When post-perovskite CaPtO3 is calculated with DFT-r2SCAN, the formation energy per atom is -1.81 eV atom⁻¹.
We ran DFT-PBEsol on Cs2CaCd2Te4 in C2/m and found that its formation energy per atom is -0.97 eV atom⁻¹.
When Hg6S3SeTe2 in C2/m is calculated with PET-OMat-S (machine-learned potential), the formation energy per atom is 0.02 eV atom⁻¹.
We ran DFT (LDA) on Ti2CN in Pmmn and found that its formation energy per atom is -1.59 eV atom⁻¹.
We ran DFT-r2SCAN on ZrAgCu4 in F-43m and found that its formation energy per atom is -0.16 eV atom⁻¹.
We ran DFT-HSE06 on NbNiIrPt in Pmmm and found that its formation energy per atom is -0.56 eV atom⁻¹.
We ran DFT-PBEsol on Rb3NaAuICl2 in Pm and found that its formation energy per atom is -1.34 eV atom⁻¹.
When ZnHgSnGeP4 in I-4 is calculated with PET-OMat-S (machine-learned potential), the formation energy per atom is -0.09 eV atom⁻¹.
We ran DFT-PBEsol on WIr2Ni in P4/mmm and found that its formation energy per atom is -0.14 eV atom⁻¹.
We ran DFT-PBEsol on InAlTe3 in R32 and found that its formation energy per atom is -0.27 eV atom⁻¹.
When Cd3Zn3SeOTe4 in Cm is calculated with DFT-PBEsol, the formation energy per atom is -0.41 eV atom⁻¹.
When 2-MnP4 is calculated with DFT-PBEsol, the formation energy per atom is -0.48 eV atom⁻¹.
When Nb5TaC3N3 in P3m1 is calculated with DFT-PBEsol, the formation energy per atom is -0.96 eV atom⁻¹.
When Sc3AlO in Pm-3m is calculated with r2SCAN+rVV10, the formation energy per atom is -1.62 eV atom⁻¹.
We ran DFT-HSE06 on Ru3RhAl4 in Pmmm (remark: doubtful: it includes the strain energy of another functional's geometry) and found that its formation energy per atom is -0.99 eV atom⁻¹.
When Li2CdGeS2Te2 in Fmm2 is calculated with PET-MAD-S 1.6 (machine-learned potential), the formation energy per atom is -0.79 eV atom⁻¹.
We ran PET-OMat-S (machine-learned potential) on Rb2Na2HfTe4 in C222 and found that its formation energy per atom is -0.96 eV atom⁻¹.
We ran DFT-PBEsol on Ca2C3 in C2/m and found that its formation energy per atom is -0.17 eV atom⁻¹.
We ran DFT-PBEsol on KNa2P in Fm-3m and found that its formation energy per atom is -0.27 eV atom⁻¹.
We ran SevenNet-0 (machine-learned potential) on ZrNbAlC in P63mc and found that its formation energy per atom is -0.60 eV atom⁻¹.
When Y4Te3Se5 in Fmm2 is calculated with DFT-PBEsol, the formation energy per atom is -1.45 eV atom⁻¹.
We ran MS2 on WNi3 in P63/mmc (remark: doubtful: it includes the strain energy of another functional's geometry) and found that its formation energy per atom is 0.01 eV atom⁻¹.
We ran DFT-r2SCAN on CaMnSn in P4/nmm (remark: not the ground state) and found that its formation energy per atom is -0.48 eV atom⁻¹.
When TiNb2CN2 in I4mm is calculated with PET-OMAD-S (machine-learned potential), the formation energy per atom is -1.26 eV atom⁻¹.